DFT results

Q: What does r²SCAN+rVV10 give for Rh5 cluster adsorbed on the bare theta-TaN(0001) surface with Ta termination (lowest-energy isomer identified, without surface reaction) (remark: this method missed its lab check; a larger cell may hold a lower, longer shape; the program warned about an electronic state; the slab's magnetism may be an artefact)?
A: The binding energy per atom against isolated adatoms (positive if bound) is -0.03 eV, the energy to detach one atom as an isolated adatom is 0.00 eV, the energy per atom relative to the bulk metal is -0.93 eV, the binding energy per atom against free atoms (positive if bound) is 6.72 eV and the energy to split into adsorbed clusters of 3 and 2 atoms is 0.07 eV.

Q: What does RPBE give for Rh_4 on clean TiN(100) (lowest-energy isomer identified, without surface reaction) (remark: the same calculation in r2SCAN+rVV10 missed its lab check)?
A: The binding energy per atom against isolated adatoms (positive if bound) is 0.52 eV, the energy to detach one atom as an isolated adatom is 0.94 eV, the energy per atom relative to the bulk metal is 1.24 eV, the binding energy per atom against free atoms (positive if bound) is 3.75 eV and the energy to split into adsorbed clusters of 2 and 2 atoms is 1.08 eV.

Q: What does r²SCAN+rVV10 give for Au_3 supported on Si(100)(2×1)-H, two H per dimer (one on each dimer atom) (lowest-energy configuration found, surface reaction allowed) (remark: this method missed its lab check; it reacts with the surface, and a lower structure may well be missing)?
A: The binding energy per atom against isolated adatoms (positive if bound) is 0.46 eV, the energy per atom relative to the bulk metal is 0.97 eV and the binding energy per atom against free atoms (positive if bound) is 2.85 eV.

Q: What does r²SCAN+rVV10 give for Mn_4 cluster supported on a WSe₂ monolayer (lowest-energy isomer identified, without surface reaction) (remark: this method missed its lab check)?
A: The binding energy per atom against isolated adatoms (positive if bound) is 0.90 eV, the energy to detach one atom as an isolated adatom is 1.29 eV, the binding energy per atom against free atoms (positive if bound) is 1.42 eV and the energy to split into adsorbed clusters of 2 and 2 atoms is 1.84 eV.

Q: What does DFT-PBEsol give for a 3-atom Ni cluster on hydroxylated α-Al₂O₃(0001), with 15.3 bridging OH per nm² (lowest-energy isomer identified, without surface reaction) (remark: the same calculation in r2SCAN+rVV10 missed its lab check)?
A: The binding energy per atom against isolated adatoms (positive if bound) is 1.25 eV, the energy per atom relative to the bulk metal is 2.72 eV and the binding energy per atom against free atoms (positive if bound) is 2.74 eV.

Q: What does DFT-PBEsol give for the Ru_n cluster (n = 3) adsorbed on a 1T-phase PtSe₂ monolayer (lowest-energy isomer identified, without surface reaction) (remark: the same calculation in r2SCAN+rVV10 missed its lab check; rests on an intact structure that is metastable against reacting with the surface; the flat form isn't level)?
A: The binding energy per atom against isolated adatoms (positive if bound) is 0.58 eV, the energy per atom relative to the bulk metal is 3.22 eV and the binding energy per atom against free atoms (positive if bound) is 4.55 eV.

Q: What does DFT-PBEsol give for Mn3 cluster on W(110) (lowest-energy isomer identified, without surface reaction) (remark: the same calculation in r2SCAN+rVV10 missed its lab check; its magnetic state differs between methods)?
A: The binding energy per atom against isolated adatoms (positive if bound) is 0.25 eV, the energy to detach one atom as an isolated adatom is 0.42 eV and the binding energy per atom against free atoms (positive if bound) is 4.16 eV.

Task: estimate the r²SCAN+rVV10 result for a 2-atom Co cluster on chlorinated monoclinic HfO2(-111), with 2.3 terminal Cl and 6.9 bridging Cl per nm² (lowest-energy configuration found, surface reaction allowed) (remark: this method missed its lab check; it reacts with the surface, and a lower structure may well be missing).
Answer: binding energy per atom against isolated adatoms (positive if bound) 0.50 eV and binding energy per atom against free atoms (positive if bound) 2.97 eV